First-principles data

According to r2SCAN, a sheet of hexagonal BN (space group P-6m2, hexagonal) (1L) (remark: doubtful: it includes the strain energy of another functional's geometry) has a ΔE_f of -1.40 eV/atom.
At the r2SCAN level, trigonal Ba2Nb2O15Sr3Ta2 (space group P3m1, trigonal) shows a ΔE_f of -3.26 eV/atom.
At the PET-OMAD-S (machine-learned potential) level, orthorhombic TaW (space group Cmmm, orthorhombic) shows a ΔE_f of -0.05 eV/atom.
According to PBE, rhombohedral AlGa2InS6 (space group R3, rhombohedral) has a ΔE_f of -0.62 eV/atom.